Computed values

Crystal; Symmetry; Theory; Result
CrGeRbS₃; P2₁/m, #11; DFT (r2SCAN); "electron mass (at 12° from [101]) 0.70 m_e; electron mass (along b) 1.2 m_e; electron mass (at 2° from [10−1]) 2.8 m_e"
AsLa₃O₆; Cmc2₁, #36; DFT (r2SCAN); "electron mass (along c) 3.3 m_e; electron mass (along a) 4.2 m_e; electron mass (along b) 6.0 m_e"
Sc₂Se₆Tl₃Tm; C2/m, #12; r2SCAN+rVV10; "electron mass (along a) 0.81 m_e; electron mass (along b) 0.83 m_e; electron mass (normal to the ab plane) 5.3 m_e"
ordered Mg₂Sn₀.₅Ge₀.₅; R-3m, #166; DFT (r2SCAN); "electron mass (in the ab plane) 0.24 m_e; electron mass (along c) 0.37 m_e"
Cl₃HSr; P2₁/c, #14; DFT (r2SCAN); "electron mass (at 4° from [10−1]) 0.40 m_e; electron mass (along b) 0.45 m_e; electron mass (at 22° from [101]) 0.48 m_e"
Ac3NpO6Cl3; P63/m; DFT (r2SCAN); "electron mass (in the ab plane) 17 m_e; electron mass (along c) 1.8 m_e"
BiCr₂Na₃S₆; C2/m, #12; DFT (r2SCAN); "electron mass (at 8° from [101]) 0.90 m_e; electron mass (along b) 1.4 m_e; electron mass (at 12° from [10−1]) 5.9 m_e"
Al(HPO₄)(H₂PO₄)·H₂O; P2₁/c, #14; r2SCAN+rVV10; "electron mass (at 2° from the normal to the bc plane) 0.49 m_e; electron mass (across that direction) 0.51 m_e"
Pr(OH)3; P63/m; DFT (r2SCAN); "electron mass (in the ab plane) 0.64 m_e; electron mass (along c) 0.56 m_e"
BiCrFO₄; C2/m, #12; DFT (r2SCAN); "electron mass (at 6° from [10−1]) 1.5 m_e; electron mass (along b) 4.0 m_e; electron mass (at 24° from the normal to the ab plane) 4.3 m_e"
Ca₂OP₂Ra₂; I4/mmm, #139; r2SCAN+rVV10; "electron mass (in the ab plane) 0.23 m_e; electron mass (along c) 1.3 m_e"
HoRb₃S₆Tm₂; C2/m, #12; r2SCAN+rVV10; "electron mass (along a) 0.47 m_e; electron mass (along b) 0.47 m_e; electron mass (normal to the ab plane) 0.65 m_e"